Be4 Cd1 Te5 [I-4m2] was studied in PET-MAD-S 1.6 (machine-learned potential) (remark: without LO-TO splitting), where its highest optical phonon frequency at Γ equals 495 cm^-1.

Within PBEsol, Fr4 P2 Zn1 [R-3m] (remark: without LO-TO splitting) is found to have a highest optical phonon frequency at Γ of 405 cm^-1.

Within PBEsol, C3 Mo1 Nb1 Ta2 [R3m] (remark: without LO-TO splitting) is found to have a highest optical phonon frequency at Γ of 690 cm^-1.

As3 In5 P2 [Cm] was studied in r2SCAN (remark: without LO-TO splitting), where its highest optical phonon frequency at Γ equals 319 cm^-1.

dihafnium sulfide [P6_3/mmc] was studied in PBEsol (remark: without LO-TO splitting), where its highest optical phonon frequency at Γ equals 328 cm^-1.

Zn2Si2P3Sb [C2] (on the lattice of Cd2Si2P3Sb) was studied in PBEsol (remark: without LO-TO splitting), where its highest optical phonon frequency at Γ equals 412 cm^-1.

Within PBEsol, B1 Bi1 S4 Sr1 [C2/m] ((100) biaxial strain, ε = -2.4%) (remark: without LO-TO splitting) is found to have a highest optical phonon frequency at Γ of 919 cm^-1.

Within EAM (force field), Mo1 Pd3 [R-3m] (+6.75% [1-100]/[11-20] shear strain) (remark: without LO-TO splitting) is found to have a highest optical phonon frequency at Γ of 206 cm^-1.

ZnGaAlS2O2 [C2] (+2% biaxial strain in the (001) plane) was studied in PBEsol (remark: without LO-TO splitting), where its highest optical phonon frequency at Γ equals 666 cm^-1.

Ag1 Ga1 Ge1 Se4 [I-4] (+1.2% [100] uniaxial strain) was studied in r2SCAN (remark: without LO-TO splitting), where its highest optical phonon frequency at Γ equals 273 cm^-1.

Within HSE06, MnPd2Pb [Fm-3m] (-1.2% biaxial strain in the (001) plane) (remark: without LO-TO splitting) is found to have a highest optical phonon frequency at Γ of 162 cm^-1.

Hf1 Pt1 Se6 Sn1 [R3] (at 4.5 GPa) was studied in HSE06+D3(BJ) (remark: without LO-TO splitting), where its highest optical phonon frequency at Γ equals 249 cm^-1.